DFT results

r2SCAN+rVV10 predicts that the etch step (*O)2SiF2 + SF4(g) → (*O)SiF3 + *OSF3 (SF4 breaking the Si-O back bond; once the site has reacted with 1 HF) on (101) surface of α-cristobalite SiO2 with a single-silanol density of 4.9 nm⁻² (1.63 nm² cell) (remark: not checked against measurements) has an adsorption energy E_ads before reaction (negative = exothermic) of -0.54 eV, a relative energy of the product (separated reactants = 0) of 0.31 eV and an energy change on forming the product from the separated reactants at the most favourable site identified of -0.15 eV.